DFT results

Within PBE0-D3(BJ)//ωB97X-D3(BJ), the gas-phase dissociation SF2 → SF + F (remark: not checked against measurements) is found to have an energy required to break the bond at T = 0 K of 3.74 eV. P at the O position in periclase (magnesium oxide) (in its lowest form at each charge) was studied in HSE (remark: not checked against measurements), where its one third of the trace of the isotropic elastic dipole tensor, Tr(P)/3, in the -1 charge state with the Fermi energy at the valence-band edge (positive if the defect expands the lattice) equals 25.8 eV. Within r²SCAN, a Ga atom (bonded to 5 O at 1.82 to 2.09 Å) in amorphous phase of InGaZnO4 (270 K/ps quench) (defect-free, quenched sample 2) (remark: such values missed their lab check; a learned potential made the glass) is found to have a ⁷¹Ga NMR quadrupolar coupling parameter C_Q of -10.8 MHz and a quadrupolar asymmetry of 0.71. Within r2SCAN+rVV10, a w-AlN(0001) capacitor with IrO2-terminated SrIrO3(001) electrodes under short-circuit boundary conditions (8 cation planes thick, cubic perovskite SrIrO3 strained to fit the film, single domain, at the interface that the polarization points toward) (remark: not checked against measurements; an electrode reconstructed; an interface reacted) is found to have a number of contacts per unit area between film Al and electrode Ir atoms of 12.0 per nm², a length of the shortest contact between aluminum in the film and iridium in the electrode of 2.41 Å, an average Al(film)–Ir(electrode) contact distance of 2.79 Å, a number of contacts per unit area between film N and electrode Sr atoms of 1.3 per nm², a length of the shortest contact between nitrogen in the film and strontium in the electrode of 2.77 Å and an average N(film)–Sr(electrode) contact distance of 2.77 Å. Within ωB97M-V/C-PCM//B3LYP-D4, Si–O bond scission in aqueous Si(OH)3-OSi(OH)F2, a molecular model of SiO2, by H2O with the aid of H3PO4 (3 further explicit waters, etchant at 1 mol/L, associative path) (remark: this method missed its lab check) is found to have a Gibbs energy change ΔG for forming the prereaction complex from the separated reactants at 25 °C of -4.3 kJ/mol, a Gibbs free energy of the first intermediate (adduct) relative to the separated reactants at 25 °C of 39.6 kJ/mol, a G(INT2, adduct) − G(separated reactants) at 25 °C of 76.4 kJ/mol and a Gibbs free energy change from the separated reactants to the product complex at 25 °C of 16.9 kJ/mol. The complex formed by C at the Si position and the O vacancy in alpha-quartz silica (charge +1, spin 1/2, about C1 symmetry, nucleus: Si with 3 O at 1.62 Å, with the most spin) was studied in HSE (remark: this charge is never the stable one; the isotropic part lacks core polarization), where its smallest-magnitude principal value of the ²⁹Si hyperfine tensor equals -1032 MHz, its ²⁹Si principal hyperfine coupling constant (intermediate in magnitude) equals -1032 MHz and its ²⁹Si principal hyperfine coupling constant of largest magnitude equals -1201 MHz. Within ωB97M-V without VV10//ωB97X-D3(BJ), gaseous CoCp(NH3) (name: ammine(cyclopentadienyl)cobalt) (remark: not checked against measurements) is found to have an isotropic static electronic polarizability of 13.9 Å^3. Within HSE06+D3(BJ), an O dangling bond (backed by one Hf) near the interface of amorphous HfO2 on monolayer WS2 (2.0 Å into the amorphous HfO2 from interface 1) (remark: one site in one model; a metastable level; this method missed its lab check) is found to have a defect level (+1/0) above the valence band edge of monolayer WS2 of 0.47 eV and a defect level (0/-1) above the valence band edge of monolayer WS2 of 0.41 eV. The band of the symmetric Si-C stretch of CH3 bonded to Si (one mode per cell) at the reacting site after the step O-H* + SiMe3(NMe2) → O-SiMe3* + HNMe2 on hydroxylated monoclinic ZrO2(-111), with 4.5 bridging OH per nm² (1.3 nm² cell) was studied in GGA-PBEsol (remark: not checked against measurements; the product may have lower forms; rough, from few k-points), where its per-cell infrared absorption intensity summed over x and y in the surface plane equals 0.8 km/mol. Ga substituting for Si at the (110) stacking fault in molybdenum disilicide (MoSi2) [I4/mmm] (with a shift of 1/4[1-11]) was studied in PBEsol on r2SCAN geometries (remark: not checked against measurements), where its segregation energy at the site closest to the fault plane (negative = bound) equals -0.101 eV. Within r2SCAN on r2SCAN+rVV10 geometries, the reaction Si-CH3 + H2O → Si-OH + CH4 of one molecule with one Si-CH3 bond in methylated silica glass (SiCOH) with three Si atoms for every two methyl groups (simulation cell Si27C18O45H54) (lowest found in a search over such bonds) (remark: barely checked against measurements; the glass is a bond-switching model; probably about 0.2 eV too low, to judge by coupled cluster on molecules) is found to have a TS energy (relative to the isolated molecule and bare glass) of 1.73 eV. A free-standing 3.09 nm thick (10-10) film of Os [P63/mmc] (26 atomic layers, both faces Os-terminated and cut 0.79 Å above the next layer, 300 K, current along [1-210]) was studied in r²SCAN (remark: not checked against measurements; magnetic here, unlike the bulk, perhaps spuriously; functionals differ widely on its moments), where its G_ball/W equals 45.4 G₀/nm, its Sharvin conductance per unit cross section GSh/A equals 1.14 ×10¹⁵ S/m², its ballistic G/A as a fraction of the bulk value equals 0.970, its (σ/τ)/(σ/τ)_bulk at equal constant τ equals 0.849 and its majority-spin fraction of the ballistic conductance equals 50 %. cyclo-CCCH2CCHCHCHCH/IrAl(110) (Al/Ir termination) was studied in rev-vdW-DF2, where its closest C(ads)–Ir(surf) contact equals 1.98 Å, its closest C(ads)–Al(surf) contact equals 2.13 Å and its largest C-C bond length inside the adsorbate equals 1.55 Å. Si at the Ti position in Ti2AlC [P6_3/mmc] was studied in RPBE on r2SCAN geometries (remark: not checked against measurements), where its Si impurity formation energy, referenced to bulk Si and bulk Ti equals 2.78 eV. Within HSE, N on O's site next to interstitial H in bixbyite In2O3 [Ia-3] (charge +1, spin 1/2, about C1 symmetry, nucleus: In with 5 O at 2.14 to 2.32 Å and 1 N at 2.15 Å, 2.15 Å from the atom with the most spin) (remark: this charge is never the stable one; the isotropic part lacks core polarization) is found to have an isotropic hyperfine coupling constant a_iso for ¹¹⁵In of -199 MHz and an axial component of the ¹¹⁵In hyperfine tensor, (A∥ − a_iso)/2 of -3.01 MHz. Within transition-state theory on ωB97M-V//r2SCAN+rVV10, the reaction Si2H6(g) + Cl* → SiH3* + SiH3Cl(g) (exchange with a surface group; the two bonds swap partners) at a surface Ge atom next to Si on Cl-covered Si(001)-2×1 (2.36 nm² cell) (remark: not checked against measurements) is found to have a log10 of the reaction rate per free site in s⁻¹ from the gas at 1 Torr and 400 °C of -13.5, a log10 of the reaction rate per free site in s⁻¹ from the gas at 1 Torr and 600 °C of -10.0, a log10 of the reaction rate per free site in s⁻¹ from the gas at 1 Torr and 800 °C of -7.8, a log10 of the reaction rate per free site in s⁻¹ from the gas at 1 Torr and 1000 °C of -6.3, a log10 k (s⁻¹) for barrier crossing from the adsorbed state, 400 °C of -5.5 and a log10 k (s⁻¹) for barrier crossing from the adsorbed state, 600 °C of -1.8.